With TASK, we obtain for N on O's site with added F near the interface of amorphous SiO2 on amorphous InGaZnO4 (1.3 Å into the amorphous InGaZnO4 from interface 1) (remark: one site in one model; one charge is only metastable; the glass itself may hold the carrier; includes a wider rearrangement of the stack; an unsure charge correction; its depth differs with its charge; the same calculation in HSE06 missed its lab check) a transition level above valence band of amorphous InGaZnO4 (+6/+4) of -0.19 eV.